Calculated properties

Compound & Space group & System & Method & Remark & Lowest principal value of the elastic dipole difference, saddle point minus orientation-averaged ground state (positive = expansive) [eV] & ΔP$_2$ (ΔP$_1$ ≤ ΔP$_2$ ≤ ΔP$_3$), principal values of the saddle-point elastic dipole minus the orientation-averaged ground-state dipole, positive = expansive [eV] & ΔP$_{max}$, largest principal elastic dipole of the transition state after subtracting the orientation-averaged ground-state dipole (positive for dilatation of the crystal) [eV] \\
\hline
HfO2 & Pca21 & Si migration by the interstitial mechanism, path: the lowest for long-range travel along one line, charge +4 & HSE06 & a rival form or path lies close; not checked against measurements & -18.9 & -4.6 & 13.0 \\
C54-titanium disilicide & - & interstitial carbon diffusion, path: the lowest for long-range travel along one line & r2SCAN & a rival form or path lies close; not checked against measurements & -13.1 & 4.9 & 18.8 \\
zinc-blende ZnS & F-43m & H migration by the interstitial mechanism, path: the lowest for long-range travel, charge -1 & PBEsol & not checked against measurements & -5.1 & -3.6 & 8.3 \\
3C-silicon carbide & - & interstitial silver diffusion, path: the lowest for long-range travel, charge +1 & PBEsol & a rival form or path lies close; not checked against measurements & -12.1 & -5.3 & 19.0 \\
diamond cubic silicon & - & interstitial hydrogen diffusion, path: the lowest for long-range travel, charge +1 & HSE06 & the same calculation in r2SCAN missed its lab check & -4.1 & -3.6 & -1.9 \\
monoclinic HZO & Pc, #7 & interstitial indium diffusion, an ordered alloy, path: the lowest for long-range travel along one line, charge +1 & HSE06 & a rival form or path lies close; not checked against measurements & 1.0 & 1.8 & 16.3 \\
fluorite-type cobalt disilicide & - & v$_\text{Co}$-mediated Mg$_\text{Co}$ diffusion, path: the lowest for long-range travel & PBEsol & not checked against measurements & 0.0 & 6.1 & 8.7 \\
beta-silicon nitride & - & interstitial magnesium diffusion, path: the lowest for long-range travel along one line, charge +2 & r2SCAN & not checked against measurements & -0.6 & 0.4 & 0.4 \\